Computed values

[DD-PBE0 on HSE06 geometries] zinc-blende SiGe [No. 216], hydrogen–vacancy defect pair (H_i–V_Si), an ordered alloy, charge -2, spin 1/2, about Cs symmetry, nucleus: Si with 4 Ge at 2.41 to 2.47 Å, 2.47 Å from the atom with the most spin, mean of 2 alike: local spin population from Voronoi analysis = 0.065 electrons
[HSE06] diamond cubic Si [Fd-3m], Al on Si's site next to In on Si's site, charge -1, spin 1/2, about C3v symmetry, nucleus: In with 3 Si at 2.52 Å and 1 Al at 2.71 Å, part of the defect, 2.71 Å from the atom with the most spin: local spin population from Voronoi analysis = 0.255 electrons, spin-up minus spin-down s occupation in the atom's PAW sphere = 0.013 electrons, l = 1 component of the spin population in the atom's PAW sphere = 0.265 electrons, atomic d spin population ρd (PAW sphere) = 0.016 electrons
[r²SCAN on HSE06 geometries] 4H-SiC [P63mc], vacancy of Si next to interstitial H, 4H polytype, charge -2, spin 1/2, on the quasi-cubic site of Si, about C1 symmetry, nucleus: C with 4 Si at 1.88 to 1.90 Å, 2.91 Å from the atom with the most spin: local spin population from Voronoi analysis = 0.040 electrons
[r²SCAN on HSE06 geometries] alpha-quartz silica, technetium-for-silicon substitution (Tc_Si), charge +2, spin 1/2, about C2 symmetry, nucleus: Si with 4 O at 1.60 to 1.64 Å, 4.39 Å from the atom with the most spin, mean of 2 alike: local spin population from Voronoi analysis = 0.000 electrons